HSE06 on r2SCAN geometries gives an H atom (neighbours Ga at 1.60 Å (which has 3 O); nearest O at 2.67 and 2.68 Å) at an O vacancy holding one H (charge 0; as H on metal; the missing O was bonded to 1 In and 2 Ga; nearest metals Ga at 2.0 Å, Ga at 2.3 Å, In at 2.4 Å, In at 2.7 Å and In at 3.5 Å) in amorphous In-Ga oxide (In:Ga = 1:1) (remark: a learned potential made the glass; this form is never the stable one in HSE06) an atomic s spin population ρ_s in the PAW sphere of 0.012 electrons. r2SCAN meta-GGA predicts that an O atom (neighbours Ga at 1.86 Å (which has 4 O), Ga at 1.91 Å (3 O), In at 2.07 Å (5 O); 2.64 Å from the defect) at an O vacancy with one H 2.4 Å away (charge 0; as H on metal; the missing O was bonded to 3 In and 1 Ga; the metals nearest to the vacant site are Ga at 1.6 Å, In at 2.3 Å, In at 2.5 Å, In at 3.6 Å and Ga at 3.8 Å) in a-In–Ga–Zn–O with cation ratio In:Ga:Zn = 3:1:1 (remark: a learned potential made the glass; it may ionize in a larger cell; this form is never the stable one in HSE06) has an atomic s spin population ρ_s in the PAW sphere of 0.014 electrons and a p spin population ρ_p inside the atom's PAW sphere of 0.048 electrons.